Simulation summary

- monoclinic hafnium oxide (space group No. 14), Hg_Hf, total spin moment of 0 μB in the 0 charge state and 1 μB in the -1 charge state: r²SCAN (remark: a lower electronic state was found; such values missed their lab check) E(q = 0, Req of q = -1) − E(q = 0, Req of q = 0) 0.44 eV, E(q = -1, Req of q = 0) − E(q = -1, Req of q = -1) 4.11 eV